First-principles data

[DFT (r2SCAN)] melilite-type Sr2ZnGe2OS6: distance to the convex hull = 0.0 meV/atom, cohesive energy = 4.23 eV/atom, theoretical density = 3.57 g/cm³; vs experimental value: density = 3.61 g/cm³ (tetragonal, experimental density)
[DFT (r2SCAN)] LiBa2Fe2N3 in C2/c: distance to the convex hull = 0.0 meV/atom, cohesive energy = 4.32 eV/atom, theoretical density = 5.27 g/cm³
[DFT (r2SCAN)] monoclinic BaBe(PO4)F in No. 9: distance to the convex hull = 0.0 meV/atom, cohesive energy = 5.86 eV/atom, theoretical density = 4.34 g/cm³; vs experimental value: BaBe(PO4)F (babefphite): density = 4.31 g/cm³
[DFT (r2SCAN)] tetragonal Cd3BeS4 in No. 121: distance to the convex hull = 32 meV/atom, cohesive energy = 3.23 eV/atom, theoretical density = 4.47 g/cm³